Simulation summary

* Hf1 O2 (#29), H interstitial, M_tot = 1 μ_B at q = 0, M_tot = 0 μ_B at q = -1, metastable state at q = 0: DD-r2SCAN (remark: one charge is never the lowest (negative U); such values missed their lab check) vertical emission energy if radiative (electron capture at charge 0) 1.39 eV, vertical photoionization energy (electron release from charge -1) 5.78 eV, vertical emission energy if radiative (hole capture at charge -1) 1.10 eV, vertical photoionization energy (hole release from charge 0) 5.49 eV
* acac(ads) + H2O2(ads) → Hacac(ads) + OOH(ads) on Rh(111), Hacac: acetylacetone (enol), acac: acetylacetonate: r2SCAN+rVV10//rev-vdW-DF2 (remark: not checked against measurements; a bond is so stretched that an adsorbate may be little more than its pieces; the slab's lower magnetic state isn't used) reaction energy (each species adsorbed separately) -0.07 eV
* wurtzite Al0.75Sc0.25N with hafnium substituted on 6.25% of cation sites and a compensating cation-vacancy concentration of 2.08% of cation sites, σ = 0, Al32Sc12Hf3N48 SQS (one configuration), homogeneous P reversal, wurtzite → h-BN-like → inverted wurtzite: HSE06 on r2SCAN+rVV10 geometries (remark: not checked against measurements) switching barrier 82.8 meV per formula unit
* 3-atom rhodium cluster on the (110) surface of tungsten, unreacted with the surface: DFT-PBEsol (remark: the same calculation in r2SCAN+rVV10 missed its lab check) energy of the heaped or upright form less the flat-lying form 3.81 eV
* missing O atom with S added, near the boundary of amorphous Al2O3 on amorphous InGaZnO4, 0.6 Å deep in a-Al2O3, measured from interface 1: DFT-r2SCAN (remark: one site in one model; one charge is only metastable; includes a wider rearrangement of the stack; the same calculation in HSE06 missed its lab check) transition level above valence band of amorphous InGaZnO4 (+2/+1) 1.57 eV
* surface reaction CH3C(CH)CH_ads → CH3CCH_ads + CH_ads over Mo(110): rev-vdW-DF2 C-C distance in the transition state (breaking bond) 1.88 Å, magnitude of the transition state's imaginary frequency (rigid slab) 359 cm-1, net Bader charge on the adsorbate in the transition state -1.69 e, zero-point correction to the forward barrier -0.05 eV
* Mo(CO)5⁻ + N2 channel of dissociative attachment to Mo(CO)5(N2) in the gas phase: r2SCAN-D4//ωB97X-D3(BJ) (remark: not checked against measurements) thermochemical threshold energy at 0 K -1.22 eV
* zinc blende AlN with Mg on 4.17% of the cation sites and O on 4.17% of the anion sites, stress-free, one quasi-random Al46Mg2N46O2 cell: DFT-r2SCAN (remark: not checked against measurements) energy relative to the wurtzite phase 50.8 meV per formula unit
* chlorine-functionalized SiO2(101) in the α-cristobalite phase with 4.9 Cl per nm², reaction HfCl4 → HfCl3* + Cl* (opening one of the surface's Si-O bonds), cell footprint 1.63 nm², gas pressure set to 10 Pa: transition-state theory on optB88-vdW//r2SCAN+rVV10 (remark: r2SCAN+rVV10 missed its lab check on sticking probabilities; the product can fall back, so it assumes a further step that takes 1 s) log10 of the net rate per site in s⁻¹, ignoring competing reactions (150 °C) -31.2, log10 of the net rate per site in s⁻¹, ignoring competing reactions (250 °C) -27.7, log10 of the net rate per site in s⁻¹, ignoring competing reactions (350 °C) -25.3, log10 of the net rate per site in s⁻¹, ignoring competing reactions (450 °C) -23.6
* Al1 Ru1 (#221), off-center substitutional B at the Ru site: DFT-r2SCAN (remark: not checked against measurements) formation energy relative to that of B's most stable site (extreme Ru-rich limit, where a native defect costs no energy) 2.12 eV, formation energy relative to that of B's most stable site (extreme Al-rich limit, where a native defect costs no energy) 0.93 eV, formation energy relative to that of B's most stable site (chemical potentials midway between their two extremes) 1.41 eV
* amorphous InGaZnO4 of low density (5.53 g/cm³), defect-free: r2SCAN ΔSCF (remark: such values missed their lab check; a learned potential made the glass) change in the mean binding-energy difference O 1s less Ga 2p (relative to crystalline β-Ga2O3, mean over 8 quenched samples) -0.27 eV, change in the mean binding-energy difference O 1s less Ga 2p (relative to crystalline β-Ga2O3, lowest of 8 quenched samples) -0.39 eV, change in the mean binding-energy difference O 1s less Ga 2p (relative to crystalline β-Ga2O3, highest of 8 quenched samples) -0.17 eV, scatter (1σ) of the change in the mean binding-energy difference O 1s less Ga 2p (over 8 quenched samples) 0.08 eV, change in the mean binding-energy difference O 1s less In 3d (relative to crystalline In2O3, mean over 8 quenched samples) 0.18 eV, change in the mean binding-energy difference O 1s less In 3d (relative to crystalline In2O3, lowest of 8 quenched samples) 0.02 eV
* O-vacancy defect in a-In-Ga-Zn-O of metal composition In:Ga:Zn = 1:3:2 (atomic): HSE06 (relaxed in HSE06) + transition-state theory with r2SCAN prefactors (remark: a learned potential made the glass; not checked against measurements) standard deviation over samples of the activation energy of the defect's diffusivity (charge +2, 100 to 400 °C) 0.22 eV